Calculated properties

r2SCAN on r2SCAN+rVV10 geometries predicts that a C atom (in a molecule with no bond to the surface; bonded to H and 2 C) of intact adsorbed acetylacetone (enol) on amorphous SiO2 bearing 4.1 OH groups per square nanometer (surface coverage 0.69 nm⁻²) (remark: one small patch, and a learned potential made the glass; the surface is metastable, as it has a lower form) has a Bader charge of C (ground state) of 0.16 e, a Bader charge of C (with the core hole, counting its charge) of -1.28 e and an adsorbate's gain of Bader electrons with the core hole (which overstates the charge transfer) of 0.07.